{"compound": "*CH₃C(O)₂CHC(CH)O + *O → *CH₃C(O)₂CHC(C)O + *OH on Mo(110)", "method": "harmonic transition-state theory on optB88-vdW//rev-vdW-DF2", "remark": "the same calculation in rev-vdW-DF2 missed its lab check on barriers", "log10 k_fwd (s⁻¹ per site, unit coverages) at 200 °C": -1.7, "log10 k_fwd (s⁻¹ per site, unit coverages) at 300 °C": 0.9, "log10 k_fwd (s⁻¹ per site, unit coverages) at 400 °C": 2.7, "log10 of the reverse rate constant in s⁻¹ at 300 °C, per site at unit coverages": 8.3}
{"compound": "amorphous Al2O3 with 7.2 OH per nm²", "system": "reaction O-H* + SiH4 → O-SiH3* + H2, 1.11 nm² cell, gas at 10 Pa", "method": "transition-state theory on ωB97M-V//r2SCAN+rVV10", "remark": "r2SCAN+rVV10 missed its lab check on sticking probabilities; a higher saddle may lie on the way; an unconfirmed saddle; an upper limit; from a constrained structure, not a true saddle; one patch of a glass that a learned potential made; other bonds change too; the slab has a lower form", "log10 of the reverse rate constant in s⁻¹ at 250 °C": -1.4, "log10 of the reactive sticking coefficient at 250 °C": -8.4}
{"compound": "gas-phase ion-pair formation e⁻ + Zr(allyl)Cl3 → Zr(allyl)Cl2⁺ + Cl⁻ + e⁻", "method": "r2SCAN-D4//ωB97X-D3(BJ)", "remark": "not checked against measurements", "0 K thermochemical limit for the reaction [eV]": 7.78}
{"compound": "β-Si₃N₄(0001) (6.0 NH₂/nm², 6.0 NH/nm²)", "system": "F atom (in F5W; bonded to W; F-W 1.92 Å) of the adsorbed product of the step N-H* + WF6 → N-WF5* + HF, coverage 0.67 per nm²", "method": "PBEsol ΔSCF on r2SCAN+rVV10 geometries", "remark": "not checked against measurements; the product may have lower forms; less sure, as electrons probably drifted into a level that the hole pulls down", "F 1s CLS vs. W-bonded F in gas-phase WF₆ [eV]": -6.05}
{"compound": "amorphous In-Ga-Zn oxide (In:Ga:Zn = 10:1:1)", "system": "O atom (of a hydroxyl; neighbours Zn at 1.98 Å (which has 5 O), Zn at 2.11 Å (4 O), In at 2.28 Å (5 O); H at 0.994 Å; 0.99 Å from the defect) at an O vacancy holding two H (charge +2; as one H on metal and a hydroxyl; the missing O was bonded to 2 In, 1 Ga and 1 Zn; nearest metals In at 2.1 Å, Zn at 2.2 Å, In at 2.2 Å, Ga at 2.4 Å and Ga at 3.7 Å)", "method": "DFT-r2SCAN", "remark": "not checked against measurements; a learned potential made the glass; without the cell's charged background, about 0.2 eV higher per unit of positive charge; with the core hole its sign may differ", "initial-state oxygen 1s core-electron binding energy minus its mean value in the film without defects [eV]": 0.42, "O 1s binding energy shift in the initial-state approximation, relative to the same atom without the defect [eV]": 0.96}
{"compound": "H-covered Ge(110)", "system": "reaction SiH2Cl2(g) + H* → SiHCl2* + H2(g) (exchange with a surface group; the two bonds swap partners) at a surface Ge atom, 1.36 nm² cell", "method": "r2SCAN+rVV10", "Si-Ge internuclear distance across the new bond in the optimized product structure [Å]": 2.40}
{"compound": "scission of surface-bound Al(CH₂CHCH₂)I into surface-bound AlI and CH₂CHCH₂ on the Al/Ni termination of NiAl(110)", "method": "harmonic transition-state theory on r2SCAN+rVV10//rev-vdW-DF2", "remark": "the same calculation in rev-vdW-DF2 missed its lab check on barriers; the saddle has no imaginary mode on a rigid slab", "log10(k_1/s⁻¹), forward step, T = 200 °C": 9.1, "log10(k_1/s⁻¹), forward step, T = 300 °C": 9.5, "log10(k_1/s⁻¹), forward step, T = 400 °C": 9.9, "log10 of the reverse rate constant in s⁻¹ at 300 °C, per site at unit coverages": 11.4}
{"compound": "gaseous As(SiMe3)Cl2", "system": "name: dichloro(trimethylsilyl)arsine", "method": "binary-encounter-Bethe (BEB) theory on Hartree-Fock orbitals with an ωB97M-V threshold", "remark": "not checked against measurements", "maximum total electron-impact ionization cross section [Å²]": 21.5, "peak position of the electron-impact ionization cross section [eV]": 68}
{"compound": "Si–N bond scission by aqueous HF/CH3COOH in the SiN_x model cluster SiF₃-N(SiH₃)₂", "system": "3 further explicit waters, etchant at 1 mol/L, its parts already together, associative path", "method": "ωB97M-V/SMD//B3LYP-D4", "remark": "this method missed its lab check", "electronic energy of the entrance-channel complex relative to the separated-reactant asymptote [kJ/mol]": -36.3, "E_el(TS1) − E_el(separated reactants) for Si–F bond formation with H transfer [kJ/mol]": -28.2, "electronic energy of adduct IM1 with respect to the separated reactants [kJ/mol]": -82.4, "E_el(TS2, H transfer) − E_el(separated reactants) [kJ/mol]": -36.4, "electronic energy of the second intermediate (adduct) relative to the isolated reactants [kJ/mol]": -65.3, "electronic energy of transition state 3, where the silicon–oxygen bond forms, relative to infinitely separated reactants [kJ/mol]": -59.4}
{"compound": "Si₃Ge (space group P-4m2) in which Al replaces 2.08% of the Ge atoms (2.5×10²⁰ cm⁻³)", "system": "ordered alloy, periodic array of neutral dopants, at the undoped r2SCAN lattice, no spin-orbit coupling", "method": "LAK on r2SCAN geometries", "remark": "the same calculation in HSE06 missed its lab check", "theoretical change in E_g with doping (host-like valence edge to host-like conduction edge) [eV]": -0.033}
{"compound": "O vacancy near the interface of SiO₂ on Si₀.₇₅Ge₀.₂₅(110) strained to Si", "system": "0.9 Å into the amorphous SiO2 from interface 2, at a site bonded to 2 Si", "method": "DFT-HSE06", "remark": "one site in one model; shallow levels aren't counted", "thermodynamically stable charge state for all Fermi levels in the Si₀.₇₅Ge₀.₂₅ gap [e]": 0.00}
{"compound": "monoclinic TaNi₃", "system": "r2SCAN structure, axes a < b < c", "method": "HSE06 + Boltzmann transport with a constant mean free path", "remark": "not checked against measurements", "orbital contribution to the transverse MR ratio (3-axis avg., B·λ = 100 T·nm) [%]": 1.2, "orbital contribution to the transverse MR ratio (3-axis avg., B·λ = 1000 T·nm) [%]": 42, "orbital magnetoresistance with field parallel to current (average of three axes, B times mean free path = 100 T nm) [%]": 0.56, "orbital magnetoresistance with field parallel to current (average of three axes, B times mean free path = 1000 T nm) [%]": 15}